Calculated properties

CuAsSe [Pnma, orthorhombic] by r2SCAN → magnetic moment per atom 0.0 μ_B/atom
Cs<sub>3</sub>AuSn<sub>4</sub> [Pmmn, orthorhombic] by HSE06 → calculated E<sub>g</sub> (direct) 1.23 eV, calculated E<sub>g</sub>^SOC 1.02 eV
antiperovskite Sr3PbO [Pm-3m] by r2SCAN+rVV10 → elastic shear modulus 41 GPa, E 95 GPa
BaIn2Sb4 [Pnma], compare: mixture by LDA against the same mixture relaxed again → E(compound) − E(competing-phase mixture) in DFT-LDA -6 meV atom⁻¹
(10-10) Ni<sub>4</sub>Si<sub>5</sub> surface [P6<sub>3</sub>/mmc, hexagonal], NM calculation by r2SCAN → surface energy per unit area 1.5 J/m^2
Y<sub>3</sub>N<sub>2</sub> [R-3m, rhombohedral] by r2SCAN (remark: the magnetic order is undecided) → largest atom-resolved magnetic moment 0.10 Bohr magnetons, spontaneous magnetization 0.02 T, energy gain of the FM state over the most stable alternative spin configuration 2 meV per magnetic atom
(2 0 -1) CuGeSiP<sub>3</sub> surface [Cm, monoclinic] by LDA → surface energy per unit area 0.9 J/m^2
Nb<sub>4</sub>GaC<sub>3</sub> [P6<sub>3</sub>/mmc, hexagonal] by r2SCAN → elongation of the crystal's equilibrium form 1.1, ECS flatness 1, largest {hkl} Wulff area fraction 36.7 %, weighted surface energy of the Wulff shape 2.37 J/m^2, nanoparticle formation energy (size 5 nm) -0.416 eV atom⁻¹, sphericity of the equilibrium crystal shape 0.94
Zr6Ti4Al3Sb3 [P-62m], (10-10) surface by r2SCAN → work function 4.5 eV
Mg<sub>2</sub>Al<sub>2</sub>Se<sub>5</sub> [P-3m1, trigonal] by a fit to the RPA's screening (on r2SCAN's bands) → screening wave vector 1.20 Å⁻¹
La<sub>3</sub>ScO<sub>6</sub> [Ia-3, cubic] by r2SCAN → V/N 17 Å^3/atom
Mg<sub>8</sub>B<sub>56</sub>N [Pmm2, orthorhombic], NM calculation by r2SCAN → V/N 8 Å^3/atom
calcium ferrite-type CaAl<sub>2</sub>O<sub>4</sub> [Pnma, orthorhombic] by r2SCAN → elastic shear modulus 137 GPa, E 337 GPa
PbSbO2Cl [Cmcm] by DD-r2SCANH with spin-orbit coupling → difference between the lowest direct and fundamental band gaps (E<sub>dir</sub> − E<sub>g</sub>) in DD-r2SCANH 0.00 eV
YCoGa<sub>5</sub> [P4/mmm, tetragonal] by r2SCAN → magnetic moment per atom 0.0 μ_B/atom
(1 1 0) L21 Fe<sub>2</sub>VAl surface, NM calculation by r2SCAN+rVV10 → work function 4.9 eV
(1 1 0) K<sub>2</sub>Cu<sub>2</sub>ZrTe<sub>4</sub> surface [Fmm2, orthorhombic] by r2SCAN+rVV10 → surface energy per unit area 0.3 J/m^2
Ta3Nb5 [P4/mmm] by r2SCAN → magnetic moment per atom 0.0 μ_B/atom
Ruddlesden-Popper Sr3Fe2O6 [I4/mmm] by r2SCAN → incompressibility 120 GPa
Na<sub>3</sub>AsS<sub>4</sub> [I-43m, cubic], NM calculation by r2SCAN+rVV10 → V/N 21 Å^3/atom
SrHfSb<sub>2</sub> [R-3m, rhombohedral] by r2SCAN+rVV10 → calculated band gap 0.0 eV
alpha-Ti<sub>3</sub>SiC<sub>2</sub>, B as a dilute alloying solute by r2SCAN → E<sub>sol</sub>(B_C) 0.16 eV, enthalpy of solution of B substituting for C at the solubility limit 1.35 eV, misfit volume of substitutional boron on the carbon sublattice 2.6 Å³
(0 0 1) Fe<sub>4</sub>Al<sub>3</sub> surface [I4/mmm, tetragonal] by RPBE → N adsorption energy (RPBE) -0.04 eV
Ni<sub>5</sub>Al<sub>3</sub> [Cmmm, orthorhombic] by r2SCAN → magnetic moment per atom 0.0 μ_B/atom
(1 0 -2) La<sub>2</sub>IrGe surface [P2<sub>1</sub>/m, monoclinic] by r2SCAN → work function 2.9 eV
BiScS2 [P21/m], (11-1) surface by r2SCAN+rVV10 → surface energy per unit area 0.6 J/m^2
FeB-type HfSi by r2SCAN → minimum swap energy ΔE<sub>swap</sub> over pairs of unlike atoms 5.69 eV
Ta<sub>3</sub>Ga [Cmcm, orthorhombic] by r2SCAN → elongation of the crystal's equilibrium form 1.02, ECS flatness 1.06, largest {hkl} Wulff area fraction 28.5 %, weighted surface energy of the Wulff shape 2.40 J/m^2, nanoparticle formation energy (size 5 nm) 0.221 eV atom⁻¹, sphericity of the equilibrium crystal shape 0.96
(0 0 1) Ca<sub>2</sub>LaSnN surface [P4/mmm, tetragonal] by r2SCAN → surface energy per unit area 0.9 J/m^2
LaFeAl4 [Pmma] by r2SCAN → current spin polarization (I<sub>maj</sub> − I<sub>min</sub>)/(I<sub>maj</sub> + I<sub>min</sub>) 0.00 %, min. plasma freq. over all directions 1.37 eV, largest principal value of the plasma frequency tensor 2.15 eV, ρ × λ 43.8 10⁻¹⁶ Ω m², ρλ along the best axis 29.1 10⁻¹⁶ Ω m², ρλ along the worst axis 83.9 10⁻¹⁶ Ω m²
Mg<sub>4</sub>Mn<sub>5</sub>Te<sub>3</sub>O<sub>18</sub> [P-1, triclinic] by HSE06 → calculated E<sub>g</sub> (direct) 3.01 eV, density ρ 4.97 g/cm3, ΔE vs. competing phases 16 meV atom⁻¹
(3 1 -1) Mg<sub>3</sub>Au<sub>6</sub>Cd surface [P2<sub>1</sub>/m, monoclinic] by r2SCAN → surface energy per unit area 0.9 J/m^2